Simulation summary

| Compound | Case | Functional | Remark | Initial-state Zn 1s core-level binding energy shift relative to the Zn average in the defect-free film [eV] | Zn 1s binding energy shift without final-state effects, relative to the same atom in the absence of the defect [eV] |
|---|---|---|---|---|---|
| amorphous InGaZnO4 with a low mass density of 5.24 g cm⁻³ | Zn atom (bonded to 4 O; 3.54 Å from the defect) at interstitial H (charge +1; as a hydroxyl; nearest metals Ga at 2.3 Å, Zn at 2.6 Å, Zn at 2.8 Å, Ga at 3.3 Å and In at 3.5 Å) | r2SCAN | not checked against measurements; a learned potential made the glass; without the cell's charged background, about 0.2 eV higher per unit of positive charge; with the core hole its sign may differ | -0.19 | -0.11 |